Calculated properties

With r2SCAN meta-GGA, we obtain for Ge diffusion in bulk Ir (remark: this method missed its lab check) a migration barrier of the pair of substitutional Ge and a vacancy on Ir sites of 2.17 eV.